First-principles data

a free-standing (0001) film of 6 cation layers cut from wurtzite (P63mc) ZnO, 2×2 cell, with 4 × (Cl⁻ added on the positive face and H⁺ added on the negative face) per 36 Å² cell; r2SCAN+rVV10 (remark: not checked against measurements; includes the effect of the field from its faces' net charge); excess normal force per unit width per face along the 6.46 Å cell edge (positive in tension) 1.61 N/m; excess stress per surface transverse to the 6.46 Å cell edge (positive values tensile) 1.74 N/m; unsigned excess shear stress τ per film face along the cell's 6.46 Å side 0.11 N/m
free-standing monolayer phosphorene with an Si adatom; rev-vdW-DF2; stable charge state at midgap Fermi level 0.00 e
gas-phase WOF4 + In(CH3)3 ligand-exchange product complex before dissociation into WO(CH3)F3 and In(CH3)2F, spin multiplicity 1; ωB97M-V//ωB97X-D3(BJ) (ωB97X-V for some structures) (remark: not checked against measurements); relative enthalpy ΔH at 298 K (isolated reactants taken as zero) -125.9 kJ mol⁻¹
Cu substituting for Si at the (211) twin boundary in C11b MoSi2, substituting for Si 1.2 Å from the boundary plane, one solute atom per 0.85 nm²; r²SCAN (remark: not checked against measurements); E_seg vs. substitutional solute in bulk MoSi2 (E_seg < 0: segregation favored) -0.50 eV